With a hydrogen-like model (on r²SCAN's band mass), we obtain for a fluorine substitutional on oxygen in Cd4Ta2O9 [P-3c1] (remark: a hydrogen-like estimate) a F donor level below the conduction band minimum (HSE06) of 0.02 eV and a deepest defect level from the nearest band edge (HSE06) of 0.02 eV.

Calculations on F on O's site in Mg15Zn4O19 [R-3] with a hydrogen-like model (on r²SCAN's band mass) (remark: a hydrogen-like estimate) yield a F donor level below the conduction band minimum (HSE06) of 0.03 eV and a deepest defect level from the nearest band edge (HSE06) of 0.03 eV.